HSE06+D3(BJ) gives C18H10Te2 (P2_1/c, #14) an enthalpy of formation of 0.1 eV atom⁻¹.

TPSS gives Ca2MgPd4Al3 (P-4m2, #115) (remark: doubtful: it includes the strain energy of another functional's geometry) an enthalpy of formation of -0.7 eV atom⁻¹.

r²SCAN+rVV10 predicts that Ni6AgAuZn4 (I4/mmm) has a near-Fermi-level density of states (DOS, window half-width ≈ 0.4 eV) of 0.514 states/eV per atom.

PBEsol+DMFT predicts that Ba2FePbO6 (Fm-3m, #225) (remark: not the ground state) has a maximum long-time d-shell magnetic moment in the paramagnetic phase of 3.494 μ_B and a maximum short-time (τ = 0) d-shell moment of 3.687 μ_B.